DFT results

Formula & Symmetry & Case & Method & Result \\
\hline
Sr3Zn4Si2 & C2/m & at 1.5 GPa & r2SCAN meta-GGA & lattice constant a 11.55 Å; lattice constant b 4.289 Å; lattice constant c 8.705 Å; density 4.566 g/cm³; mean distance to the nearest neighbour 2.732 Å; shortest distance from Si to its first shell of neighbours 2.452 Å \\
ordered KGeAs0.5Sb0.25P0.25 & Cm & - & HSE06 hybrid DFT & calculated smallest direct gap 0.883 eV \\